DFT results

hybrid DFT (HSE06) predicts that S replacing O (S_O) in beta-gallia (C2/m, #12) (on the 4i site with 3 Ga neighbours at a mean 1.91 Å, with the pure elements as reservoirs) (remark: an unsure finite-size correction; not checked against measurements) has a formation energy with Fermi level at valence band top (charge +6) of -5.28 eV.
r2SCAN with HSE06 band edges predicts that La replacing Al (La_Al) in ordered Sc0.125Al0.875N (Cm, #8) (an ordered alloy, on the 2a site with 4 N neighbours at a mean 1.91 Å, in the growth that favours it most, with chemical potentials relative to the elements of -0.42 eV for La and -0.59 eV for Al) (remark: the host itself is unstable; the chemical potentials are unsure; not converged with the cell's size; not checked against measurements) has a formation energy with Fermi level at valence band top (charge 0) of 2.33 eV, a formation energy with Fermi level at valence band top (charge -1) of 7.62 eV, a formation energy with Fermi level at valence band top (charge -2) of 13.26 eV and a formation energy with Fermi level in mid gap of 2.33 eV.
r2SCAN with HSE06 band edges gives Y replacing Ga (Y_Ga) in CuAu-I Ga0.5Al0.5As (an ordered alloy, in the growth that favours it most, with chemical potentials relative to the elements of -3.64 eV for Y and -0.9 eV for Ga) (remark: not checked against measurements) a formation energy with Fermi level at valence band top (charge 0) of 2.13 eV and a formation energy with Fermi level in mid gap of 2.13 eV.
r2SCAN with HSE06 band edges gives Ag replacing Ti (Ag_Ti) in anatase titania (in the growth that favours it most, with chemical potentials relative to the elements of 0 eV for Ag and -7.8 eV for Ti) (remark: not checked against measurements) a formation energy with Fermi level at valence band top (charge -3) of 10.60 eV and a formation energy with Fermi level in mid gap of 4.05 eV.
r2SCAN+rVV10 with HSE06 band edges predicts that P replacing Al (P_Al) in aluminum antimonide (in the growth that favours it most, with chemical potentials relative to the elements of -0.98 eV for P and -0.48 eV for Al) (remark: not checked against measurements) has a formation energy with Fermi level at valence band top (charge +2) of 1.62 eV, a formation energy with Fermi level at valence band top (charge +1) of 1.95 eV, a formation energy with Fermi level at valence band top (charge 0) of 2.72 eV, a formation energy with Fermi level at valence band top (charge -1) of 4.34 eV, a formation energy with Fermi level at valence band top (charge -2) of 6.17 eV and a formation energy with Fermi level at valence band top (charge -3) of 8.34 eV.
r2SCAN with HSE06 band edges predicts that B replacing O (B_O) in ordered Hf0.5Zr0.5O2 (Cmmm, #65) (on the 4j site with 2 Hf + 1 Zr neighbours at a mean 2.10 Å, in the growth that favours it most, with chemical potentials relative to the elements of -0.18 eV for B and -4.2 eV for O) (remark: the host itself is unstable; the chemical potentials are unsure; not checked against measurements) has a formation energy with Fermi level at valence band top (charge +4) of -9.79 eV, a formation energy with Fermi level at valence band top (charge +3) of -6.82 eV, a formation energy with Fermi level at valence band top (charge +2) of -2.49 eV, a formation energy with Fermi level at valence band top (charge +1) of 1.62 eV, a formation energy with Fermi level at valence band top (charge 0) of 5.56 eV and a formation energy with Fermi level at valence band top (charge -1) of 9.48 eV.
r2SCAN with HSE06 band edges + a hydrogenic model with r2SCAN's band mass predicts that interstitial Na in GeSi3 (P-4m2) (an ordered alloy, in the growth that favours it most, with chemical potentials relative to the elements of -0.42 eV for Na) (remark: a lower state may be missing; not checked against measurements) has a formation energy with Fermi level at valence band top (charge 0) of 2.15 eV.
r2SCAN with HSE06 band edges predicts that interstitial F in B-Ta2O5 (C2/c) (in the growth that favours it most, with chemical potentials relative to the elements of -2.88 eV for F) (remark: a lower state may be missing; the guest may have taken a host atom's site; not checked against measurements) has a formation energy with Fermi level at valence band top (charge +3) of -1.65 eV, a formation energy with Fermi level at valence band top (charge +2) of -0.44 eV and a formation energy with Fermi level at valence band top (charge +1) of 1.01 eV.
r2SCAN with HSE06 band edges gives Ga replacing Al (Ga_Al) in aluminum nitride (in the growth that favours it most, with chemical potentials relative to the elements of -0.27 eV for Ga and -2.23 eV for Al) (remark: not checked against measurements) a formation energy with Fermi level at valence band top (charge 0) of 0.04 eV, a formation energy with Fermi level at valence band top (charge -2) of 12.04 eV and a formation energy with Fermi level in mid gap of 0.04 eV.
r2SCAN with HSE06 band edges gives Hf replacing Y (Hf_Y) in YAl3N4 (Cm, #8) (an ordered alloy, in the growth that favours it most, with chemical potentials relative to the elements of -1.27 eV for Hf and -1.03 eV for Y) (remark: the host itself is unstable; the chemical potentials are unsure; not checked against measurements) a formation energy with Fermi level at valence band top (charge +1) of -3.29 eV, a formation energy with Fermi level at valence band top (charge -1) of 4.90 eV and a formation energy with Fermi level in mid gap of -1.44 eV.
r2SCAN with HSE06 band edges gives Zr replacing Cd (Zr_Cd) in zinc-blende cadmium(II) sulfide (F-43m, #216) (in the growth that favours it most, with chemical potentials relative to the elements of -2.26 eV for Zr and 0 eV for Cd) (remark: not checked against measurements) a formation energy with Fermi level at valence band top (charge +2) of -2.11 eV and a formation energy with Fermi level in mid gap of 0.00 eV.
r2SCAN+rVV10 with HSE06 band edges predicts that a Ni interstitial (Ni_i) in tungstenite (tungsten disulphide) (P6_3/mmc, #194) (in the growth that favours it most, with chemical potentials relative to the elements of 0 eV for Ni) (remark: a lower state may be missing; the defect may not keep this charge in a larger cell; not checked against measurements) has a formation energy with Fermi level at valence band top (charge +2) of 1.11 eV.
hybrid DFT (HSE06) predicts that a Ta interstitial (Ta_i) in disilicon dinitride oxide (Cmc2_1, #36) (with the pure elements as reservoirs) (remark: a lower state may be missing; a hybrid suits this metal reservoir poorly; not checked against measurements) has a formation energy with Fermi level at valence band top (charge 0) of 6.83 eV, a formation energy with Fermi level at valence band top (charge -1) of 11.25 eV, a formation energy with Fermi level at valence band top (charge -2) of 16.70 eV and a formation energy with Fermi level at valence band top (charge -3) of 22.66 eV.
r2SCAN with HSE06 band edges gives Si replacing N (Si_N) in indium(III) nitride (with chemical potentials relative to the elements of -2.71 eV for Si and -0.2 eV for N) (remark: an unsure finite-size correction; not checked against measurements) a formation energy with Fermi level at valence band top (charge +5) of 1.75 eV, a formation energy with Fermi level at valence band top (charge +4) of 1.66 eV and a formation energy with Fermi level in mid gap of 3.02 eV.
r2SCAN with HSE06 band edges + a hydrogenic model with r2SCAN's band mass gives Br replacing C (Br_C) in zinc-blende silicon carbide (in the growth that favours it most, with chemical potentials relative to the elements of -1.15 eV for Br and -0.59 eV for C) (remark: not converged with the cell's size; not checked against measurements) a formation energy with Fermi level at valence band top (charge 0) of 7.51 eV.
r2SCAN+rVV10 with HSE06 band edges gives Y replacing Cd (Y_Cd) in wurtzite cadmium selenide (P6_3mc, #186) (in the growth that favours it most, with chemical potentials relative to the elements of -3.31 eV for Y and 0 eV for Cd) (remark: not checked against measurements) a formation energy with Fermi level at valence band top (charge +1) of -0.50 eV and a formation energy with Fermi level in mid gap of 0.29 eV.